DFT results

silver magnesium titanium selenide (Ag2MgTiSe4) (I-4) was studied in r2SCAN + spin-orbit coupling (remark: The undoped crystal's own electrons and holes change the coefficient by 10 μV/K or more up to 10¹⁸ per cm³ at 900 K, and the second set's often at heavier doping and lower temperature too. Those values hang on the gap, and on giving electrons and holes the same relaxation time. r2SCAN usually makes a gap too narrow. HSE06 gives these bands a gap of 2.02 eV), where its 600 K intrinsic carrier concentration equals 8e+14 per cm³ and its 900 K intrinsic carrier concentration equals 1.3e+17 per cm³.
Within HSE06 + spin-orbit coupling, ScNbPt2Sn2 (Pmn21) is found to have a 600 K intrinsic carrier concentration of 2.6e+16 per cm³ and a 900 K intrinsic carrier concentration of 9.1e+17 per cm³.
Within HSE06 + spin-orbit coupling, AgGa5Te8 (C2) is found to have a 300 K intrinsic carrier concentration of 6.7e+13 per cm³, a 600 K intrinsic carrier concentration of 6e+16 per cm³ and a 900 K intrinsic carrier concentration of 9e+17 per cm³.
Within HSE06 + spin-orbit coupling, zinc palladium oxide (Zn2PdO4) (Imma) is found to have a 900 K intrinsic carrier concentration of 1e+16 per cm³.
Within HSE06 + spin-orbit coupling, the Mo-Zn compound MoZn7 (Fm-3m) is found to have a 300 K intrinsic carrier concentration of 3.9e+21 per cm³, a 600 K intrinsic carrier concentration of 3.9e+21 per cm³ and a 900 K intrinsic carrier concentration of 3.9e+21 per cm³.
Within r2SCAN + spin-orbit coupling, mercury cadmium oxide (HgCd2O3) (R-3m) (remark: The undoped crystal's own electrons and holes change the coefficient by 10 μV/K or more up to 10¹⁹ per cm³ at 600 K and up to 10²⁰ at 900 K, and the second set's often at heavier doping and lower temperature too. Those values, of which some even have their sign reversed, hang on the gap, and on giving electrons and holes the same relaxation time. r2SCAN usually makes a gap too narrow. HSE06 gives these bands a gap of 1.35 eV) is found to have a 300 K intrinsic carrier concentration of 3.8e+15 per cm³, a 600 K intrinsic carrier concentration of 9.5e+17 per cm³ and a 900 K intrinsic carrier concentration of 7.4e+18 per cm³.
Within r2SCAN + spin-orbit coupling, tantalum boride (Ta3B2) (P4/mbm) (remark: The undoped crystal's own electrons and holes change the coefficient by 10 μV/K or more up to 10²¹ per cm³ at 300 K, up to 10²¹ at 600 K and up to 10²¹ at 900 K, and the second set's often at heavier doping and lower temperature too. Those values hang on the overlap, and on giving electrons and holes the same relaxation time. r2SCAN can close a real gap) is found to have a 300 K intrinsic carrier concentration of 7e+21 per cm³, a 600 K intrinsic carrier concentration of 7e+21 per cm³ and a 900 K intrinsic carrier concentration of 7e+21 per cm³.
Within r2SCAN + spin-orbit coupling, thallium scandium selenide (TlScSe2) (R-3m) (remark: The undoped crystal's own electrons and holes change the coefficient by 10 μV/K or more up to 10¹⁸ per cm³ at 900 K, and the second set's often at heavier doping and lower temperature too. Those values hang on the gap, and on giving electrons and holes the same relaxation time. r2SCAN usually makes a gap too narrow. HSE06 gives these bands a gap of 0.88 eV) is found to have a 600 K intrinsic carrier concentration of 7.3e+16 per cm³ and a 900 K intrinsic carrier concentration of 1.5e+18 per cm³.
barium lanthanum tin sulfide (Ba2LaSnS5) (Cmc2_1) was studied in r2SCAN + spin-orbit coupling (remark: The undoped crystal's own electrons and holes change the coefficient by 10 μV/K or more up to 10²¹ per cm³ at 300 K, up to 10²¹ at 600 K and up to 10²¹ at 900 K, and the second set's often at heavier doping and lower temperature too. Those values, of which some even have their sign reversed, hang on the overlap, and on giving electrons and holes the same relaxation time. r2SCAN can close a real gap. HSE06 gives these bands no gap), where its 300 K intrinsic carrier concentration equals 1.9e+21 per cm³, its 600 K intrinsic carrier concentration equals 1.9e+21 per cm³ and its 900 K intrinsic carrier concentration equals 1.9e+21 per cm³.
Within HSE06 + spin-orbit coupling, YAsTe (Pnma) is found to have a 300 K intrinsic carrier concentration of 2.3e+20 per cm³, a 600 K intrinsic carrier concentration of 2.8e+20 per cm³ and a 900 K intrinsic carrier concentration of 3.5e+20 per cm³.
Within HSE06 + spin-orbit coupling, hexagonal Rb3Bi (P63/mmc) is found to have a 300 K intrinsic carrier concentration of 6.2e+18 per cm³, a 600 K intrinsic carrier concentration of 2.2e+19 per cm³ and a 900 K intrinsic carrier concentration of 4.6e+19 per cm³.
Within r2SCAN + spin-orbit coupling, FeGeSe (P2_1/c) (remark: The undoped crystal's own electrons and holes change the coefficient by 10 μV/K or more up to 10²⁰ per cm³ at 600 K and up to 10²⁰ at 900 K, and the second set's often at heavier doping and lower temperature too. Those values, of which some even have their sign reversed, hang on the gap, and on giving electrons and holes the same relaxation time. r2SCAN usually makes a gap too narrow) is found to have a 300 K intrinsic carrier concentration of 1.5e+16 per cm³, a 600 K intrinsic carrier concentration of 6.3e+18 per cm³ and a 900 K intrinsic carrier concentration of 6.5e+19 per cm³.
CaGa2As2 (R-3m) was studied in r2SCAN + spin-orbit coupling (remark: The undoped crystal's own electrons and holes change the coefficient by 10 μV/K or more up to 10¹⁹ per cm³ at 600 K and up to 10¹⁹ at 900 K, and the second set's often at heavier doping and lower temperature too. Those values hang on the gap, and on giving electrons and holes the same relaxation time. r2SCAN usually makes a gap too narrow. HSE06 gives these bands a gap of 0.38 eV), where its 300 K intrinsic carrier concentration equals 1.3e+17 per cm³, its 600 K intrinsic carrier concentration equals 2.2e+18 per cm³ and its 900 K intrinsic carrier concentration equals 8.2e+18 per cm³.
Within r2SCAN + spin-orbit coupling, CaZn3O4 (Amm2) is found to have a 900 K intrinsic carrier concentration of 3.3e+15 per cm³.
Within HSE06 + spin-orbit coupling, ordered GeTe0.8Se0.2 (C2/m) is found to have a 300 K intrinsic carrier concentration of 6.7e+15 per cm³, a 600 K intrinsic carrier concentration of 7.2e+17 per cm³ and a 900 K intrinsic carrier concentration of 6.6e+18 per cm³.
Within r2SCAN + spin-orbit coupling, silver bismuth molybdenum oxide (AgBiMo2O8) (I-4m2) is found to have a 900 K intrinsic carrier concentration of 6.9e+15 per cm³.
Ag2HfTeO6 (R3) was studied in r2SCAN + spin-orbit coupling (remark: The undoped crystal's own electrons and holes change the coefficient by 10 μV/K or more up to 10¹⁹ per cm³ at 900 K, and the second set's often at heavier doping and lower temperature too. Those values, of which some even have their sign reversed, hang on the gap, and on giving electrons and holes the same relaxation time. r2SCAN usually makes a gap too narrow. HSE06 gives these bands a gap of 2.31 eV), where its 900 K intrinsic carrier concentration equals 2.5e+17 per cm³.
Within r2SCAN + spin-orbit coupling, Cs2UO4 (I4/mmm) is found to have a 900 K intrinsic carrier concentration of 5.1e+16 per cm³.
Within r2SCAN + spin-orbit coupling, niobium sulfide (Nb3S5) (P1) (remark: The undoped crystal's own electrons and holes change the coefficient by 10 μV/K or more up to 10²⁰ per cm³ at 300 K, up to 10²⁰ at 600 K and up to 10²¹ at 900 K, and the second set's often at heavier doping and lower temperature too. Those values hang on the overlap, and on giving electrons and holes the same relaxation time. r2SCAN can close a real gap. HSE06 gives these bands no gap) is found to have a 300 K intrinsic carrier concentration of 4.8e+19 per cm³, a 600 K intrinsic carrier concentration of 1.3e+20 per cm³ and a 900 K intrinsic carrier concentration of 2.6e+20 per cm³.
Within r2SCAN + spin-orbit coupling, CoAsS (Pca21) (remark: The undoped crystal's own electrons and holes change the coefficient by 10 μV/K or more up to 10¹⁸ per cm³ at 900 K, and the second set's often at heavier doping and lower temperature too. Those values hang on the gap, and on giving electrons and holes the same relaxation time. r2SCAN usually makes a gap too narrow. HSE06 gives these bands a gap of 1.73 eV) is found to have a 600 K intrinsic carrier concentration of 1.2e+16 per cm³ and a 900 K intrinsic carrier concentration of 9.1e+17 per cm³.
NaCl-type TbBi was studied in r2SCAN + spin-orbit coupling (remark: The undoped crystal's own electrons and holes change the coefficient by 10 μV/K or more up to 10²¹ per cm³ at 300 K, up to 10²¹ at 600 K and up to 10²¹ at 900 K, and the second set's often at heavier doping and lower temperature too. Those values, of which some even have their sign reversed, hang on the overlap, and on giving electrons and holes the same relaxation time. r2SCAN can close a real gap. In the DFT code and without spin-orbit coupling, HSE06 gives these bands no gap), where its 300 K intrinsic carrier concentration equals 6.1e+20 per cm³, its 600 K intrinsic carrier concentration equals 6.3e+20 per cm³ and its 900 K intrinsic carrier concentration equals 6.6e+20 per cm³.
BaAl2Si2 (Cmcm) was studied in r2SCAN + spin-orbit coupling (remark: The undoped crystal's own electrons and holes change the coefficient by 10 μV/K or more up to 10²¹ per cm³ at 300 K, up to 10²¹ at 600 K and up to 10²¹ at 900 K, and the second set's often at heavier doping and lower temperature too. Those values, of which some even have their sign reversed, hang on the overlap, and on giving electrons and holes the same relaxation time. r2SCAN can close a real gap), where its 300 K intrinsic carrier concentration equals 5.7e+20 per cm³, its 600 K intrinsic carrier concentration equals 6e+20 per cm³ and its 900 K intrinsic carrier concentration equals 6.6e+20 per cm³.
alpha-BaAl2Ge2 was studied in r2SCAN + spin-orbit coupling (remark: The undoped crystal's own electrons and holes change the coefficient by 10 μV/K or more up to 10²⁰ per cm³ at 300 K, up to 10²⁰ at 600 K and up to 10²⁰ at 900 K, and the second set's often at heavier doping and lower temperature too. Those values, of which some even have their sign reversed, hang on the overlap, and on giving electrons and holes the same relaxation time. r2SCAN can close a real gap. HSE06 gives these bands no gap), where its 300 K intrinsic carrier concentration equals 5.6e+19 per cm³, its 600 K intrinsic carrier concentration equals 9e+19 per cm³ and its 900 K intrinsic carrier concentration equals 1.4e+20 per cm³.
BaAu2GeSe2S2 (C2) was studied in HSE06 + spin-orbit coupling, where its 900 K intrinsic carrier concentration equals 8.8e+15 per cm³.